First-principles data

## bare W(110), HfCl4 adsorbed on a full inhibitor layer of butyl(dimethylamino)dimethylsilane (bound by SiMe2(nBu)(NMe2) → SiC8H20N* + ½ H2; 2.0 per nm²), 1.48 nm² cell, gas at 10 Pa
transition-state theory on rev-vdW-DF2//r2SCAN+rVV10 results
remark: not checked against measurements; with estimated vibrations
log10 of the equilibrium fractional coverage by the intact molecule, ignoring reactions (250 °C): -10.0

## amorphous Al$_2$O$_3$ with 7.2 OH per 100 Å² of surface, MoO2Cl2 adsorbed on a full inhibitor layer of iodoethane (bound by EtI + H* → C2H5* + HI; 4.5 per nm²), less one molecule per cell,, A = 1.11 nm², P = 10 Pa
transition-state theory on r2SCAN+rVV10 results
remark: not checked against measurements; one patch of a glass that a learned potential made; the slab has a lower form; with estimated vibrations
log10 of the equilibrium fractional coverage by the intact molecule, ignoring reactions (400 °C): -5.0

## β-Si$_3$N$_4$(0001) with surface group densities of 6.0 nm⁻² (OH) and 6.0 nm⁻² (NH), HfCl4 adsorbed on a full inhibitor layer of (dimethylamino)trimethylsilane (bound by SiMe3(NMe2) + H* → SiC3H9* + C2H7N; 2.0 per nm²), less one molecule per cell,, A = 1.50 nm², P = 10 Pa
transition-state theory on HSE06-D3(BJ)//r2SCAN+rVV10 results
remark: not checked against measurements; the slab has a lower form; with estimated vibrations
log10 of the equilibrium fractional coverage by the intact molecule, ignoring reactions (250 °C): 0.0

## amorphous Ta$_2$O$_5$ with 4.7 OH per 100 Å² of surface, MoCl5 adsorbed, A = 1.27 nm², P = 10 Pa
transition-state theory on HSE06-D3(BJ)//r2SCAN+rVV10 results
remark: not checked against measurements; includes a surface proton's move; one patch of a glass that a learned potential made; the slab has a lower form
log10 of the equilibrium fractional coverage by the intact molecule, ignoring reactions (250 °C): 0.0